Calculated properties

formula; space group; method; DOS within ~0.4 eV of EF [states/eV per atom]; spin polarization near the Fermi level [%]; highest spin moment of any atom [Bohr magnetons]
BaSrCaFeS6; P42/mmc, tetragonal; r2SCAN meta-GGA; 0.569; -47.25; 2.397